Simulation summary

Formula & Space group & Method & Electronic DOS at the Fermi energy [per eV per atom] \\
\hline
Bi$_2$AuAs & R$\bar{3}$m & r2SCAN+rVV10 & 0.43 \\
Co$_7$ZrLa$_{12}$ & R$\bar{3}$ & r2SCAN meta-GGA & 0.99 \\
CoScBN & P4/nmm & r2SCAN meta-GGA & 0.25 \\
Mn$_2$TaB$_4$ & Immm & r2SCAN meta-GGA & 0.24 \\
Ag$_2$Mg$_3$Y$_2$ & C2/m & r2SCAN meta-GGA & 0.69 \\
PtRu$_5$Sc$_6$ & Immm & r2SCAN meta-GGA & 0.52 \\
Zr$_4$Mg$_2$Sc & Cmmm & r2SCAN meta-GGA & 0.83 \\
Ni$_6$ScSi$_4$ & P$\bar{6}$m2 & r2SCAN meta-GGA & 0.47 \\